First-principles data

DD-r2SCAN run on wurtzite AlN in P63mc, Ni on Al's site, in its lowest form at each charge (remark: not checked against measurements) finished: lowest principal elastic dipole moment at charge -1 and E_F = E_v (positive sign: defect expands the lattice) = -1.5 eV, intermediate principal value of the force dipole tensor (elastic dipole, positive for dilation of the crystal) in the -1 charge state, E_F at the valence band top = 8.9 eV, largest principal elastic dipole component, q = -1, Fermi level referenced to and set at the VBM (positive sign for lattice dilation) = 10.7 eV